crystal & space group & theory & volume [Å³/atom] \\
\hline
Ta4SnSe10 & R3m & PBE+D3(BJ) & 22 \\